Calculated properties

Crystal; Symmetry; Method; Average distance from the Mg site to its first coordination shell [Å]
BiMg2Ba4AsSb2; Pm; r2SCAN; 3.125
Ca4Mg2SbAsBi2; Cm; r2SCAN; 3.077
CdZnMg4As4; Cm; PBEsol; 2.886